DFT results

At the DFT (r2SCAN) level, the Y-Mg-Rh-Zn compound YMgRh3Zn (space group R3m, rhombohedral) shows a shear modulus G of 48 GPa and an elastic modulus of 130 GPa.